First-principles data

| crystal | symmetry | system | functional | result |
|---|---|---|---|---|
| CaHfLi2O4 | No. 12 | - | DFT (PBEsol) | atomic volume 11.4 A^3/atom |
| CGd2Ge2Re2 | No. 12 | - | DFT (r2SCAN) | enthalpy of formation -0.56 eV/atom |
| GeMn2Se4 | No. 121 | - | DFT (r2SCAN) | maximum altermagnetic spin splitting 0.27 eV; energy of the lowest non-altermagnetic order relative to the lowest altermagnetic order 5.8 meV per magnetic atom |
| BrCl3H2O | No. 8 | - | DFT (r2SCAN) | calculated band gap E_g 2.54 eV |
| B4Re5Ru2 | No. 166 | - | DFT (r2SCAN) | bulk modulus K 358 GPa |
| LuAuSe2 | Pnnm | - | r2SCAN+rVV10 | enthalpy of formation -1.24 eV/atom |
| HNbO3Rb2 | No. 107 | - | DFT (r2SCAN) | D_calc 4.46 g/cc |
| As2Mn4Zr | No. 136 | double counting: fixed, kelvin: 600 | PBEsol+DMFT at 600 K with a fixed double counting, paramagnetic | DMFT spectral gap in the paramagnetic state 0.0 eV; m*/m_band (DMFT) 2.1; DMFT electronic specific heat coefficient per formula unit 42.5 mJ/(mol K²); largest long-time local moment (z component, paramagnetic DMFT) 0.9 μ_B; largest instantaneous local magnetic moment along one axis from DMFT 2.20 μ_B |